First-principles data

Crystal & Symmetry & Case & Theory & Remark & Result \\
\hline
Ca$_3$GeSe$_4$ & No. 123 & with the lattice vectors of Ca$_3$SnSe$_4$ & r²SCAN & - & bulk elastic modulus 44 GPa \\
Fe7AlN2 & P4/mmm & - & SCAN & doubtful & heat of formation -0.2 eV atom⁻¹ \\